First-principles data

Formula & Space group & Theory & Volume [Å³ per atom] \\
\hline
YMgPdSn & F-43m & DFT (r2SCAN) & 20.5 \\
IrLi₂Si & F4̄3m & DFT (r2SCAN) & 12.1 \\
Mg(SCN)2 & C2/m & DFT (r2SCAN) & 18.4 \\
RbNaO & P4/nmm & r2SCAN+rVV10 & 17.4 \\
Cu₂AgPSe₄ & Pmn2₁ & DFT (r2SCAN) & 21.8 \\
SnCdSCl₂ & Cmcm & DFT (r2SCAN) & 25.7 \\
CuZnTlP4 & I-4m2 & r2SCAN+rVV10 & 19.4 \\
ZnCsP & P6̄m2 & r2SCAN+rVV10 & 27.7 \\